First-principles data

Compound & Symmetry & Case & Theory & Remark & Result \\
\hline
(100) twin interface in monoclinic ZrO$_2$ & - & - & hybrid DFT (HSE06) & from thin grains and few k-points, so it can be tenths of an eV off & calculated energy gap 5.23 eV; E$_{HOMO}$ − E$_{VBM}$,bulk 0.01 eV; lowest unoccupied level relative to the bulk CBM 0.00 eV \\
amorphous oxide with a metal composition of In:Ga:Zn = 2:1:1 & - & 18 Zn atoms, defect-free, quenched sample 6 & r2SCAN with semicore states & such values missed their lab check; a learned potential made the glass & ⁶⁷Zn C_Q magnitude averaged over all sites 25.5 MHz; magnitude of the ⁶⁷Zn quadrupole coupling constant C_Q averaged over the 13 atoms with 4 O nearest neighbors 26.8 MHz; magnitude of the ⁶⁷Zn quadrupole coupling constant C_Q averaged over the 4 atoms with 5 O nearest neighbors 13.8 MHz \\
aqueous [Ta(C6H5O7)(OH)3]⁻ & - & distorted octahedral, singlet, ligand bound by 1 alcohol O and 2 carboxyl O, protonated at carboxyl O; ligand, in any protonation state: citrate & B3LYP-D4/C-PCM with no outer waters & - & bond length from Ta to the ligand's alcohol O 1.973 Å; Ta–O(carboxy) bond length, shortest 2.122 Å; longest Ta–O coordination bond length to a carboxyl donor atom 2.179 Å; d$_{min}$(Ta–OH) 1.927 Å; longest Ta–OH bond length 1.932 Å \\
anatase TiO$_2$ supercell of 8 formula units with 2 Al substituting for Ti and 2 Cl for O & - & lowest arrangement found, stress-free, space group P-1 & HSE06 on r2SCAN+rVV10 geometries & not checked against measurements & calculated VBM–CBM gap 3.95 eV \\
diamond cubic Si & - & carbon–vacancy pair, net spin 1 μB at charge -1 and 0 μB at charge -2 & DD-r2SCAN + one-dimensional multiphonon theory with HSE06 coupling & the spin is unsure; a lower electronic state was found; such values missed their lab check badly, and real capture can be far faster & electron capture cross section by direct multiphonon emission at 300 K for the defect in charge state -1 1e-16 cm² \\
N atom loss from gaseous FCN to form CF & - & parent molecule: cyanogen fluoride & r2SCAN-D4//ωB97X-D3(BJ) & not checked against measurements & bond dissociation energy (BDE) at 0 K 7.13 eV \\
cubic SrTiO$_3$ & Pm$\bar{3}$m & chromium substituting for strontium & DFT (r2SCAN) & - & nearest-neighbour Cr–O distance, charge state 0 2.08 Å; Δr(Cr) from the lattice site, q = 0 0.85 Å \\
amorphous organosilicate dielectric (SiCOH) containing one -CH3 group per silicon atom (simulated as Si$_{22}$C$_{22}$O$_{33}$H$_{66}$) & - & reaction Si-O + NH3 → Si-NH2 + H-O of one molecule with one Si-O bond, at one 1.63 Å bond picked for a low transition state, with the attacked Si bonded to 3 O and 1 C, and the leaving O to 2 Si at an angle of 140° to the bond & r2SCAN+rVV10 & this method missed its lab check on reaction energies; the glass is a bond-switching model & ΔE$_r$ with respect to the isolated gas molecule and the empty glass host (exothermic if < 0) 0.27 eV \\
(10$\bar{1}$0) face of AlN whose topmost Al atoms each carry one NH$_2$ and whose topmost N atoms each carry one H & - & band of the rock of CH3 bonded to N (mixed with the rock of CH3 bonded to C; the 2nd highest in wavenumber of 3 such; 5 modes per cell) at the reacting site after the step N-H* + Hf(NEtMe)4 → N-Hf(NEtMe)3* + HNEtMe, 0.9 nm² cell & rev-vdW-DF2 & not checked against measurements; the product may have lower forms & infrared intensity I$_⊥$ (per cell, field perpendicular to the surface plane) 6.6 km/mol \\
skutterudite BaRu$_4$Sb$_{12}$ & - & r2SCAN structure & r2SCAN + SOC + Boltzmann transport with a constant mean free path & the same calculation in r2SCAN missed its lab check; the mean Hall coefficient's sign depends on the scattering that is assumed & apparent Hall density at T = 295 K based on the magnitude of the average R$_H$ 3.16 ×10²² cm⁻³; Hall mobility per nm of mean free path at 295 K 0.313 cm2/V·s \\
one adsorbed Ir atom at an A-type step (square microfacet) of Ir(111) with an alternating Ir–Ru step edge & - & - & transition-state theory on RPBE with PBEsol's prefactor & the same calculation in r2SCAN+rVV10 missed its lab check on barriers; the added element's arrangement is assumed & hopping rate per path for step descent at 25 °C 100000 s⁻¹; hopping rate per path for step descent at 100 °C 3e+06 s⁻¹; hopping rate per path for step descent at 250 °C 1.4e+08 s⁻¹; hopping rate per path for step descent at 400 °C 1.2e+09 s⁻¹ \\
otherwise bare Si(001)-(2×1) with one P atom immediately beneath the site & - & reaction H* + H* → H2(g) (recombinative desorption) at neighbouring atoms of two dimers in one row (Si-H and Si-H), 2.36 nm² cell & transition-state theory on r2SCAN+rVV10 & this method missed its lab check on barriers; a bare dimer is flat rather than buckled in some state; its electronic state is in doubt & log10[k(400 °C)/s⁻¹] -4.1; log10[k(600 °C)/s⁻¹] -0.1; log10[k(800 °C)/s⁻¹] 2.5; log10[k(1000 °C)/s⁻¹] 4.3 \\
(110)-oriented germanium in which every top surface atom carries one H atom & - & etch step (*Ge)(*GeH)GeF2 + HF(g) + H2O(g) → (*Ge)GeF3 + *GeH2 + H2O(g) (HF breaking the Ge-Ge chain bond, with H2O as the proton's relay; once the site has reacted with 1 HF), 1.36 nm² cell & r2SCAN+rVV10 & - & lower limit of the transition-state imaginary vibrational frequency 215 1/cm \\
amorphous oxide of In and Ga in the atomic ratio 1:2 & - & In atom (neighbours O at 2.04, 2.09, 2.17, 2.17 and 2.25 Å; nearest metal Ga at 3.14 Å; 4.07 Å from the defect) at interstitial H (charge 0; as H on metal; nearest metals Ga at 2.0 Å, Ga at 2.7 Å, Ga at 2.8 Å, Ga at 3.0 Å and Ga at 3.1 Å) & DFT (r2SCAN) & a learned potential made the glass; this form is never the stable one in HSE06 & s-projected atomic spin population (PAW sphere) 0.002 electrons; p-projected spin density integrated over the atomic PAW sphere 0.001 electrons; d spin density integrated over the atom's PAW sphere 0.001 electrons \\
a-SiO$_2$ with an OH site density of 4.1 sites/nm² & - & H2 adsorbed on a full inhibitor layer of HCOOH (bound by HCOOH + OH* → CHO2* + H2O; 4.1 per nm²), 1.45 nm² cell & transition-state theory on ωB97M-V//r2SCAN+rVV10 & r2SCAN+rVV10 missed its lab check on layers' densities and losses; one patch of a glass that a learned potential made; the slab has a lower form & Arrhenius E$_a$ for molecular desorption at 250 °C 0.00 eV; base-10 logarithm of the rate constant for desorption of the intact molecule in s⁻¹ at 150 °C 12.6; base-10 logarithm of the rate constant for desorption of the intact molecule in s⁻¹ at 250 °C 12.7; base-10 logarithm of the rate constant for desorption of the intact molecule in s⁻¹ at 350 °C 12.7; base-10 logarithm of the rate constant for desorption of the intact molecule in s⁻¹ at 450 °C 12.6 \\
the first transition state in the aqueous oxidation of the Ge-Ge bond of GeF3-GeH3 (a cluster model of germanium) by peracetic acid & - & 3 further explicit waters, etchant at 1 mol/L, multistep oxidation; at this point: Ge-O forms, Ge-Ge breaks and H transfer & B3LYP-D4/C-PCM & - & Ge–Ge distance to the leaving group 2.471 Å; unsigned wavenumber of the imaginary mode 33 1/cm \\
TiN (100), bare & - & reaction [C4H7O]* + MoF6 → F* + [C4H7O]MoF5* at a full inhibitor layer of butanal (bound by butanal → C4H7O* + ½ H2; 5.6 per nm²), less one molecule per cell,, 1.78 nm² cell, gas at 10 Pa & transition-state theory on optB88-vdW//r2SCAN+rVV10 & not checked against measurements; a lower path may exist; from a constrained structure, not a true saddle; the top may be a constrained point on the way into the layer; with estimated vibrations & log10 of the rate constant from the adsorbed state in s⁻¹ at 400 °C -0.1 \\
ethylcyclopentadienyl on the Co(0001) surface & - & 1.33 nm² cell & rev-vdW-DF2 & at best metastable in rev-vdW-DF2; a forced packing, past saturation & work function at a coverage of 4.5 per nm² 3.80 eV; average Bader charge per adsorbate at a coverage of 4.5 nm⁻² -0.50 e \\
zincblende AlP & - & titanium substituting for aluminum, charge +1 & hybrid DFT (HSE06) & - & nearest-neighbor Ti–P distance (4 P atoms) 2.39 Å; force constant k of the Ti–P stretch (4 nearest P atoms) 8.1 eV/Å² \\
a-TiO$_2$ with an OH site density of 4.1 sites/nm² & - & reaction [C6H5N]H* + Ru(EtCp)2 → [C6H5N]Ru(EtCp)* + EtCpH (Ru(EtCp)2 = bis(ethylcyclopentadienyl)ruthenium) at a full inhibitor layer of aniline (bound by aniline + OH* → C6H6N* + H2O; 2.7 per nm²), 1.46 nm² cell, gas at 10 Pa & transition-state theory on r2SCAN+rVV10 & not checked against measurements; an unconfirmed saddle; one patch of a glass that a learned potential made; the separated products may be too high; with estimated vibrations & log10 of the net rate per site in s⁻¹ at 150 °C, ignoring competing reactions -18.4; log10 of the net rate per site in s⁻¹ at 250 °C, ignoring competing reactions -15.2; log10 of the net rate per site in s⁻¹ at 350 °C, ignoring competing reactions -13.0 \\
the aqueous oxidation of the Si-H bond of Si(OH)-H on an edge of a ten-atom cage cut from silicon and capped with H, as on a (100) face (a cluster model of silicon) by HO2⁻ & - & 3 further explicit waters, etchant at 1 mol/L, multistep oxidation & ωB97M-V/SMD//B3LYP-D4 & this method missed its lab check & electronic energy of the entrance-channel complex relative to the separated-reactant asymptote -75.9 kJ mol⁻¹; TS1 electronic energy relative to the free reactants (Si-O bond forms) -53.1 kJ mol⁻¹; E$_{elec}$ rel. to isolated reactants (INT, adduct) -71.8 kJ mol⁻¹; electronic energy of the product complex relative to the isolated reactants -514.6 kJ mol⁻¹ \\
reaction CHC* → CH* + C* on N-terminated ε-TaN(10-11) & - & - & harmonic transition-state theory on rev-vdW-DF2 & this method missed its lab check on barriers & log10(k$_1$/s⁻¹), forward step, T = 200 °C -11.9; log10(k$_1$/s⁻¹), forward step, T = 300 °C -7.5; log10(k$_1$/s⁻¹), forward step, T = 400 °C -4.4; lg(k$_{rev}$/s⁻¹) at 300 °C, site-normalised, unit coverages -6.7 \\
4-atom Cu nucleus on a substrate-free MoS$_2$ monolayer with one S vacancy for every 16 top S sites & - & unreacted with the surface & r2SCAN+rVV10 & this method missed its lab check; the flat form isn't level & energy of the heaped or upright form less the flat-lying form -0.62 eV \\
the gas-phase dissociative ionization e⁻ + CF3OCF=CF2 → CF2CFO + CF3⁺ + 2 e⁻ & - & parent molecule: perfluoro(methyl vinyl ether) & ωB97M-V//ωB97X-D3(BJ) & - & thermodynamic threshold energy at 0 K 11.32 eV \\